Calculated properties

formula  case  method  remark  result
a-InGaZnO4 (cooling rate 270 K/ps)  In atom (bonded to 5 O and 1 H; to 6 O without the defect; 2.31 Å from the defect) at an O vacancy holding two H (charge 0; as two H on metals; the missing O was bonded to 2 In, 1 Ga and 1 Zn; nearest metals Ga at 1.8 Å, In at 2.2 Å, In at 2.3 Å, Zn at 2.3 Å and In at 3.6 Å)  r2SCAN meta-GGA  such values missed their lab check, which had only other elements; a learned potential made the glass  ¹¹⁵In NQCC (C_Q) 224 MHz; EFG asymmetry parameter η 0.23
a-InGaZnO (In:Ga:Zn = 10:1:1)  In atom (bonded to 6 O; 3.47 Å from the defect) at an O vacancy (charge 0; the missing O was bonded to 2 In and 1 Zn; nearest metals In at 1.7 Å, In at 1.9 Å, Zn at 2.1 Å, In at 3.4 Å and In at 3.5 Å)  r2SCAN meta-GGA  such values missed their lab check, which had only other elements; a learned potential made the glass; it may ionize in a larger cell  ¹¹⁵In NQCC (C_Q) -86 MHz; EFG asymmetry parameter η 0.88
a-InGaZnO (In:Ga:Zn = 3:1:1)  In atom (bonded to 6 O; 3.61 Å from the defect) at interstitial H (charge -1; as H on metal; nearest metals In at 1.8 Å, Ga at 1.8 Å, In at 3.1 Å, Ga at 3.1 Å and In at 3.4 Å)  HSE06 on r2SCAN geometries  such values missed their lab check, which had only other elements; a learned potential made the glass; usually not the lowest form at this charge  ¹¹⁵In NQCC (C_Q) -153 MHz
a-InGaZnO (In:Ga:Zn = 2:2:1)  In atom (bonded to 5 O and 1 H; to 5 O without the defect; 1.86 Å from the defect) at interstitial H (charge -1; as H on metal; nearest metals Ga at 1.8 Å, In at 1.9 Å, Ga at 2.8 Å, In at 3.1 Å and In at 3.3 Å)  HSE06 on r2SCAN geometries  such values missed their lab check, which had only other elements; a learned potential made the glass; usually not the lowest form at this charge  ¹¹⁵In NQCC (C_Q) -242 MHz
a-InGaZnO (In:Ga:Zn = 4:1:1)  In atom (bonded to 5 O at 2.08 to 2.18 Å), defect-free, quenched sample 1  HSE06 on r2SCAN geometries  such values missed their lab check, which had only other elements; a learned potential made the glass; the sign means little, as η is near 1  ¹¹⁵In NQCC (C_Q) 183 MHz
a-InGaZnO (In:Ga:Zn = 5:1:6)  In atom (bonded to 4 O; to 5 O without the defect; 2.33 Å from the defect) at an O vacancy holding one H (charge -1; as H on metal; the missing O was bonded to 1 In, 1 Ga and 1 Zn; nearest metals In at 1.7 Å, In at 2.0 Å, In at 2.3 Å, Zn at 2.3 Å and Zn at 3.7 Å)  r2SCAN meta-GGA  such values missed their lab check, which had only other elements; a learned potential made the glass; the structure isn't a minimum in HSE06; metals trap two of the electrons, and in HSE06 such forms are almost never as stable as charge +1  ¹¹⁵In NQCC (C_Q) 217 MHz; EFG asymmetry parameter η 0.70
In2O3 (amorphous)  In atom (bonded to 5 O; 3.86 Å from the defect) at an O vacancy holding one H (charge -1; as H on metal; the missing O was bonded to 3 In; nearest metals In at 2.1 Å, In at 2.4 Å, In at 2.5 Å, In at 3.2 Å and In at 3.6 Å)  LAK on r2SCAN geometries  such values missed their lab check, which had only other elements; a learned potential made the glass; it may ionize in a larger cell; metals trap two of the electrons, and in HSE06 such forms are almost never as stable as charge +1; includes a lasting rearrangement of the glass; the sign means little, as η is near 1  ¹¹⁵In NQCC (C_Q) -131 MHz
a-InGaZnO (In:Ga:Zn = 4:2:3)  In atom (bonded to 6 O; to 5 O without the defect; 2.98 Å from the defect) at interstitial H (charge +1; as a hydroxyl; nearest metals Zn at 2.3 Å, In at 2.6 Å, In at 2.6 Å, Zn at 2.6 Å and In at 3.0 Å)  HSE06 on r2SCAN geometries  such values missed their lab check, which had only other elements; a learned potential made the glass; the structure isn't a minimum in HSE06; includes a lasting rearrangement of the glass  ¹¹⁵In NQCC (C_Q) 330 MHz